According to evGW0@r2SCAN, ordered Cs₀.₅Li₀.₅I (space group P4/nmm) (+3% uniaxial strain along [001], other dimensions held) has a calculated band gap of 5.77 eV.
At the r²SCAN level, Zr₂IrPtCu₂Al₂ (space group P4̄m2) shows a calculated band gap of 0.00 eV.
According to optB86b-vdW, Pb₄PBiO (space group I4mm) has a calculated band gap of 0.00 eV.
According to LDA (VWN), ordered Sc₀.₅In₀.₅N (space group R3̄m) (at 4 GPa) has a calculated band gap of 1.80 eV.
According to GW (G₀W₀@HSE06), In₂BiSbS₆ (space group Pmn2₁) (+1.5% biaxial strain in the (100) plane, other dimensions held) has a calculated band gap of 2.65 eV.
At the HSE level, RbMnSe2 (space group I-4m2) shows a calculated band gap of 0.00 eV.
At the revPBE0 level, BeCdZn₄S₂TeSe₃ (space group P1) shows a calculated band gap of 3.13 eV.
According to HSE, the Rh-Pt-Zn compound RhPt₂Zn (space group Cmmm) (-4.5% biaxial strain in the (001) plane) has a calculated band gap of 0.00 eV.
At the GGA-PBEsol level, CaSiTeO₆ (space group P6̄c2) shows a calculated band gap of 3.33 eV.
According to SCAN, potassium rhodium selenide (KRhSe₂) (space group R3m) (+3% biaxial strain in the (0001) plane, other dimensions held) has a calculated band gap of 1.05 eV.
According to HSE, the Sr-Ca-Al compound Sr₂CaAl (space group P4mm) has a calculated band gap of 0.00 eV.
At the r2SCAN+D3(BJ) level, CuAu-ordered GaAlAs2 (space group P-4m2) shows a calculated band gap of 1.49 eV.
At the HSE level, BaSr2ZnSi2O8 (space group P-3m1) shows a calculated band gap of 6.29 eV.
According to HSE, Ca₂Li₂SeTeF₂ (space group P4mm) has a calculated band gap of 2.84 eV.
According to HSE12, the Ag-Cu compound AgCu₇ (space group P4/mmm) has a calculated band gap of 0.00 eV.
According to PBE0, Na2Ti2O5 (space group C2/m) has a calculated band gap of 5.64 eV.